Calculated properties

formula  space group  theory  remark  mixing enthalpy with respect to Cmcm MgSeO4 and Cmcm CdSeO4 [meV/atom]
MgCdSe2O8  C2/m  HSE06  doubtful: it includes the strain energy of another functional's geometry  -4.587